compound  symmetry  case  theory  HSE06 hybrid-functional diffusion barrier of lithium vacancies along the easiest route [eV]
Li4Fe3CrO8  C222  -  a search for hops corrected in HSE06 (with a learned potential, which alone relaxed some or all structures)  0.87
LiFeO2  Fd-3m, cubic  ion: Li, by: vacancy, directions: 1  HSE06 (on a learned potential's structures, which DFT didn't relax again where its forces were small, with any size correction from that potential's own relaxations, and in HSE06's lattice)  0.27